Computed values

1. InAlO₃ (R3c, No. 161): r2SCAN+rVV10 density 6.25 g/cm³, cohesive energy 5.58 eV/atom
2. delta-chromium metal: DFT (r2SCAN) density 7.54 g/cm³, cohesive energy 3.13 eV/atom, states at Fermi level 0.457 per eV per atom [experiment: density = 7.152 g/cm³ (Cr3Si type); Cr (Im-3m): cohesive energy = 396.6 kJ/mol (298 K)]